DFT results

Co6Ge2P in P-62m; r2SCAN; local magnetic moment on Ge -0.04 Bohr magnetons
Sc5CoNi2In2 in P4/mbm; r2SCAN; principal EFG component V_zz at the Co site -0.72 ×10²¹ V/m²; η_Q(Co) 0.00; magnitude of C_Q(Co) 7.32 MHz; Co NQR frequency ν_NQR (highest line) 1.57 MHz; principal EFG component V_zz at the Ni site -3.66 ×10²¹ V/m²; η_Q(Ni) 0.77
rhombohedral ZrNF in No. 166; r2SCAN; bulk modulus 184 GPa
GdSc3(BO3)4 in P-1; r2SCAN; minimum B–O interatomic distance 1.37 Å; minimum Sc–O interatomic distance 2.06 Å; minimum Gd–O interatomic distance 2.30 Å